{"compound": "TiNb3", "space_group": "Fm-3m, no. 225", "method": "r²SCAN", "reflectance (450 nm) [%]": 53, "reflectance (550 nm) [%]": 51, "reflectance (633 nm) [%]": 56, "reflectance (650 nm) [%]": 57}
{"compound": "CaPtSi", "space_group": "P21/c", "method": "r²SCAN", "reflectance (450 nm) [%]": 49, "reflectance (550 nm) [%]": 50, "reflectance (633 nm) [%]": 55, "reflectance (650 nm) [%]": 55}
{"compound": "SrLa4In5", "space_group": "P4/mmm, no. 123", "method": "r²SCAN", "reflectance (450 nm) [%]": 59, "reflectance (550 nm) [%]": 62, "reflectance (633 nm) [%]": 60, "reflectance (650 nm) [%]": 59}
{"compound": "TiIr2", "space_group": "Cmmm, no. 65", "method": "r²SCAN", "reflectance (450 nm) [%]": 62, "reflectance (550 nm) [%]": 59, "reflectance (633 nm) [%]": 57, "reflectance (650 nm) [%]": 56}
{"compound": "TaV2Ir", "space_group": "P42/mmc, no. 131", "method": "r²SCAN", "reflectance (450 nm) [%]": 63, "reflectance (550 nm) [%]": 66, "reflectance (633 nm) [%]": 67, "reflectance (650 nm) [%]": 67}
{"compound": "Cu2FeGa", "space_group": "P4/mmm", "method": "r²SCAN", "reflectance (450 nm) [%]": 64, "reflectance (550 nm) [%]": 63, "reflectance (633 nm) [%]": 69, "reflectance (650 nm) [%]": 69}
{"compound": "MgZr2Cu6", "space_group": "P6/mmm, no. 191", "method": "r²SCAN", "reflectance (450 nm) [%]": 53, "reflectance (550 nm) [%]": 56, "reflectance (633 nm) [%]": 65, "reflectance (650 nm) [%]": 67}
{"compound": "BaAuP", "space_group": "P63/mmc, no. 194", "method": "r2SCAN+rVV10", "reflectance (450 nm) [%]": 36, "reflectance (550 nm) [%]": 45, "reflectance (633 nm) [%]": 39, "reflectance (650 nm) [%]": 39}
{"compound": "ThAsTe", "space_group": "P4/nmm, no. 129", "method": "r2SCAN+rVV10", "reflectance (450 nm) [%]": 39, "reflectance (550 nm) [%]": 32, "reflectance (633 nm) [%]": 30, "reflectance (650 nm) [%]": 29}
{"compound": "ScPd6Al5", "space_group": "Cmmm, no. 65", "method": "r²SCAN", "reflectance (450 nm) [%]": 49, "reflectance (550 nm) [%]": 48, "reflectance (633 nm) [%]": 51, "reflectance (650 nm) [%]": 52}
{"compound": "Pt2Cu5Al", "space_group": "Pbam", "method": "r²SCAN", "reflectance (450 nm) [%]": 56, "reflectance (550 nm) [%]": 61, "reflectance (633 nm) [%]": 66, "reflectance (650 nm) [%]": 67}
{"compound": "K2URuO6", "space_group": "Fm-3m, no. 225", "method": "r²SCAN", "reflectance (450 nm) [%]": 25, "reflectance (550 nm) [%]": 23, "reflectance (633 nm) [%]": 18, "reflectance (650 nm) [%]": 21}
{"compound": "AgZn4Al5", "space_group": "C2/m", "method": "r²SCAN", "reflectance (450 nm) [%]": 81, "reflectance (550 nm) [%]": 74, "reflectance (633 nm) [%]": 79, "reflectance (650 nm) [%]": 81}
{"compound": "Ni3RuAl4", "space_group": "P4/mmm, no. 123", "method": "r²SCAN", "reflectance (450 nm) [%]": 47, "reflectance (550 nm) [%]": 51, "reflectance (633 nm) [%]": 47, "reflectance (650 nm) [%]": 46}
{"compound": "BaMg4Au4", "space_group": "P42/nmc, no. 137", "method": "r²SCAN", "reflectance (450 nm) [%]": 65, "reflectance (550 nm) [%]": 70, "reflectance (633 nm) [%]": 73, "reflectance (650 nm) [%]": 73}
{"compound": "SrMg2Cu2Sn2", "space_group": "R-3m", "method": "r²SCAN", "reflectance (450 nm) [%]": 49, "reflectance (550 nm) [%]": 47, "reflectance (633 nm) [%]": 48, "reflectance (650 nm) [%]": 47}
{"compound": "KRh2As2", "space_group": "I4/mmm", "method": "r²SCAN", "reflectance (450 nm) [%]": 44, "reflectance (550 nm) [%]": 41, "reflectance (633 nm) [%]": 35, "reflectance (650 nm) [%]": 34}
{"compound": "Y4Ag2AuAl", "space_group": "R-3m, no. 166", "method": "r²SCAN", "reflectance (450 nm) [%]": 41, "reflectance (550 nm) [%]": 44, "reflectance (633 nm) [%]": 46, "reflectance (650 nm) [%]": 47}
{"compound": "La2Ag3InGa4", "space_group": "P-4m2, no. 115", "method": "r²SCAN", "reflectance (450 nm) [%]": 52, "reflectance (550 nm) [%]": 52, "reflectance (633 nm) [%]": 56, "reflectance (650 nm) [%]": 56}
{"compound": "SrCa2Mg", "space_group": "P4/mmm, no. 123", "method": "r²SCAN", "reflectance (450 nm) [%]": 54, "reflectance (550 nm) [%]": 71, "reflectance (633 nm) [%]": 76, "reflectance (650 nm) [%]": 75}
{"compound": "Y5RuAg2", "space_group": "Pbam, no. 55", "method": "r²SCAN", "reflectance (450 nm) [%]": 44, "reflectance (550 nm) [%]": 50, "reflectance (633 nm) [%]": 49, "reflectance (650 nm) [%]": 49}
{"compound": "Sc6Ga2Al", "space_group": "Immm, no. 71", "method": "r²SCAN", "reflectance (450 nm) [%]": 48, "reflectance (550 nm) [%]": 53, "reflectance (633 nm) [%]": 56, "reflectance (650 nm) [%]": 57}
{"compound": "HoAl3", "space_group": "R-3m, no. 166", "method": "r²SCAN", "reflectance (450 nm) [%]": 61, "reflectance (550 nm) [%]": 61, "reflectance (633 nm) [%]": 62, "reflectance (650 nm) [%]": 61}
{"compound": "Y5PdGa2", "space_group": "Pbam, no. 55", "method": "r²SCAN", "reflectance (450 nm) [%]": 44, "reflectance (550 nm) [%]": 51, "reflectance (633 nm) [%]": 57, "reflectance (650 nm) [%]": 57}
{"compound": "LiPdGa2", "space_group": "Fm-3m, no. 225", "method": "r²SCAN", "reflectance (450 nm) [%]": 59, "reflectance (550 nm) [%]": 54, "reflectance (633 nm) [%]": 52, "reflectance (650 nm) [%]": 54}
{"compound": "BiPtSe", "space_group": "P3m1", "method": "r²SCAN", "reflectance (450 nm) [%]": 61, "reflectance (550 nm) [%]": 52, "reflectance (633 nm) [%]": 52, "reflectance (650 nm) [%]": 52}
{"compound": "Hf2NiSi2", "space_group": "P4/mbm, no. 127", "method": "r²SCAN", "reflectance (450 nm) [%]": 45, "reflectance (550 nm) [%]": 49, "reflectance (633 nm) [%]": 56, "reflectance (650 nm) [%]": 57}
{"compound": "ZrZnAl", "space_group": "P63/mmc, no. 194", "method": "r²SCAN", "reflectance (450 nm) [%]": 42, "reflectance (550 nm) [%]": 47, "reflectance (633 nm) [%]": 50, "reflectance (650 nm) [%]": 51}
{"compound": "SrPt2GeSb", "space_group": "P21/m, no. 11", "method": "r²SCAN", "reflectance (450 nm) [%]": 42, "reflectance (550 nm) [%]": 55, "reflectance (633 nm) [%]": 60, "reflectance (650 nm) [%]": 61}
{"compound": "SrCa3Ag8", "space_group": "R3m, no. 160", "method": "r²SCAN", "reflectance (450 nm) [%]": 62, "reflectance (550 nm) [%]": 80, "reflectance (633 nm) [%]": 84, "reflectance (650 nm) [%]": 84}
{"compound": "Y3Ru", "space_group": "Cmcm, no. 63", "method": "r²SCAN", "reflectance (450 nm) [%]": 53, "reflectance (550 nm) [%]": 51, "reflectance (633 nm) [%]": 53, "reflectance (650 nm) [%]": 53}
{"compound": "Ba2RhZn3Ge4", "space_group": "P-4m2, no. 115", "method": "r²SCAN", "reflectance (450 nm) [%]": 50, "reflectance (550 nm) [%]": 56, "reflectance (633 nm) [%]": 52, "reflectance (650 nm) [%]": 53}